First-principles data

We ran PET-MAD-S 1.6+D3(BJ) (machine-learned potential) on Mg6ZnO7 (R-3m) (+2.4% biaxial strain in the (0001) plane, other dimensions held) and found that its E_strained − E_unstrained is 13.68 meV per atom and its average in-plane normal stress (+ tensile, − compressive) is 9.392 GPa.